Computed values

compound	system	theory	remark	ΔBE(In 3d) relative to the In mean in the defect-free film [eV]
low-density amorphous structure of InGaZnO$_4$ at 5.53 grams per cubic centimetre	In atom (with a share of the trapped electrons; neighbours O at 2.10, 2.36, 2.55 and 2.60 Å; nearest metal In at 3.32 Å; 1.81 Å from the defect) at an O vacancy (charge 0; the missing O was bonded to 3 In; nearest metals In at 1.8 Å, In at 2.3 Å, In at 2.3 Å, Ga at 3.6 Å and Zn at 3.6 Å)	r²SCAN ΔSCF	not checked against measurements; a learned potential made the glass	-0.65